{"formula": "SrCr2Al9", "sg": "P6/mmm, No. 191", "xc": "DFT-PBE", "largest spin moment on one atom [μB]": 0.000}
{"formula": "NbW2Ta", "sg": "P2/m, No. 10", "case": "-1.6% biaxial strain parallel to (001)", "xc": "DFT-PBE", "density of states within about 0.2 eV of the Fermi level [states/eV per atom]": 0.697, "mean Fermi velocity [10⁵ m/s]": 5.717, "mean in-plane stress, positive in tension [GPa]": -4.844}
{"formula": "VTaO4", "sg": "Cmmm, No. 65", "case": "at 20 GPa", "xc": "DFT-PBEsol", "magnetic moment [μB/atom]": 0.31}
{"formula": "Cu3Au5", "sg": "I4/mmm, No. 139", "case": "-2.4% axial strain in the [110] direction", "xc": "DFT-PBEsol", "volume [Å³/atom]": 15.0}
{"formula": "Hf2SnSiO8", "sg": "I-4m2, No. 119", "case": "+1.5% biaxial strain parallel to (001)", "xc": "PET-OMAD-S (machine-learned potential)", "energy relative to the unstrained cell [meV/atom]": 5.458, "mean in-plane stress, positive in tension [GPa]": 4.797}
{"formula": "Sc5Al3N8", "sg": "P3m1, No. 156", "xc": "PET-MAD-S 1.6 (machine-learned potential)", "shear modulus (Hill average) [GPa]": 54.95, "Young's modulus (Hill average) [GPa]": 147.7, "elastic constant C11 [GPa]": 244.8, "elastic constant C12 [GPa]": 120.9, "elastic constant C13 [GPa]": 136.8, "elastic constant C33 [GPa]": 165.3}
{"formula": "In3GaP4", "sg": "P-43m", "case": "-3% biaxial strain in the (001) plane, other dimensions held", "xc": "GLLB-SC", "remark": "doubtful", "electron effective mass [m_e]": 0.22}
{"formula": "LiCr3O8", "sg": "Pnnm, No. 58", "xc": "DFT-r2SCAN", "remark": "not the ground state; doubtful", "hole mass (harmonic mean over directions) [m_e]": 2.289}
{"formula": "FeCoB2", "sg": "I-4m2", "case": "-1% uniaxial strain along [100]", "xc": "PET-OMat-S (machine-learned potential)", "volume [Å³/atom]": 7.9}
{"formula": "Al3TeSeS", "case": "two-dimensional crystal", "xc": "rSCAN", "ionization potential [eV]": 5.93}
{"formula": "Ba4Zr3SnO12", "sg": "P4/mmm", "xc": "DFT-PBEsol", "bulk modulus [GPa]": 160}
{"formula": "W2MoReSe8", "sg": "P3m1, No. 156", "xc": "PBE+D3(BJ)", "density of states within about 0.4 eV of the Fermi level [states/eV per atom]": 0.252, "spin polarisation near the Fermi level [%]": 7.31, "largest spin moment on one atom [μB]": 0.168}